Calculated properties

Calculations on a Hf atom (bonded to 4 I, and to 2 F of the surface) of intact adsorbed HfI4 on F-terminated m-HfO2(-111) (18.3 F nm⁻²) (surface coverage 0.76 nm⁻²) with HSE06 ΔSCF on r2SCAN+rVV10 geometries (remark: not checked against measurements; the surface is metastable, as it has a lower form; at best metastable, as a reacted form is lower; a bond of the surface opens; less sure for a transition metal in a compound) yield a Hf 4f7/2 binding energy shift relative to Hf bonded to 4 I in gas-phase HfI4 of -0.24 eV.
Calculations on the band of the bend of CH bonded to two C (the 6th highest in wavenumber of 8 such; one mode per cell) at the reacting site after the step O-H* + SiPh(OMe)3 → O-SiPh(OMe)2* + MeOH on α-cristobalite SiO2(101) slab bearing 4.9 single silanols (≡Si-OH) per square nanometer of surface (lateral cell size 1.6 nm²) with rev-vdW-DF2 (remark: not checked against measurements; the product may have lower forms) yield an integrated IR absorption intensity per cell, polarised along the surface normal of 0.2 km/mol.
With r2SCAN molecular dynamics, we obtain for one impact of a neutral 25 eV Ar atom on bare amorphous Al2O3 (incident along the normal, aimed at a point 0.1 Å from the highest atom, which is O, on a line that passes 0.10 Å from O at the top and 1.49 Å from Al 0.5 Å below the top, slab at 0 K, depths below the host's highest atom, negative above it) (remark: one trajectory, not a mean; a learned potential made the glass) an instantaneous depth of the bombarding particle 1.2 fs into the trajectory of -3.32 Å, an instantaneous depth of the bombarding particle 7.1 fs into the trajectory of -2.67 Å, an instantaneous depth of the bombarding particle 13.1 fs into the trajectory of -2.02 Å, an instantaneous depth of the bombarding particle 19.8 fs into the trajectory of -1.39 Å, an instantaneous depth of the bombarding particle 21.4 fs into the trajectory of -1.27 Å and an instantaneous depth of the bombarding particle 31.9 fs into the trajectory of -0.76 Å.